Q: What does r²SCAN give for SeTc2Ti (No. 129)?
A: The ΔHf is -0.51 eV atom⁻¹.

Q: What does r2SCAN+U give for V2Mo3O14 (Pmn21)?
A: The ΔHf is -2.02 eV atom⁻¹.

Task: estimate the r²SCAN result for Be5CO5 (No. 31).
Answer: ΔHf -2.62 eV atom⁻¹

Q: What does r²SCAN give for BeNiSi (No. 62)?
A: The ΔHf is -0.29 eV atom⁻¹.

Task: estimate the r2SCAN+rVV10 result for Bi2LuMgPt2 (No. 115).
Answer: ΔHf -0.81 eV atom⁻¹

Task: estimate the HSE06 result for 2H-Te2W.
Answer: ΔHf -0.13 eV atom⁻¹
When Te2W (Pmn21) is measured, the formation enthalpy is -38 kJ/mol (single crystal, 298.15 K, fluorine combustion calorimetry).

Task: estimate the r2SCAN+U result for CuPt3O4 (Cmmm).
Answer: ΔHf -0.62 eV atom⁻¹

Q: What does r²SCAN give for BaSbTi (No. 129)?
A: The ΔHf is -0.76 eV atom⁻¹.

Task: estimate the PBEsol result for Hf2TiTc (Fm-3m).
Answer: ΔHf -0.14 eV atom⁻¹

Q: What does r²SCAN give for Ba2HfLa2Mg3Nd2O18Ta2 (No. 14)?
A: The ΔHf is -3.44 eV atom⁻¹.

Q: What does r2SCAN+rVV10 give for Al3GaNb4Ta2 (No. 4)?
A: The ΔHf is -0.32 eV atom⁻¹.

Task: estimate the r2SCAN+rVV10 result for AlF4NO (No. 7).
Answer: ΔHf -2.46 eV atom⁻¹